First-principles data

At the DFT-PBEsol level, tetragonal Ba4SbBiO (space group I4mm, no. 107) shows a stiffness matrix element C13 of 19.82 GPa, a stiffness matrix element C33 of 54.52 GPa, a stiffness matrix element C44 of 15.83 GPa, a VRH Poisson's ratio of 0.263, a longitudinal sound speed in the polycrystalline material of 3.170 km s⁻¹ and a polycrystalline transverse sound velocity of 1.797 km s⁻¹.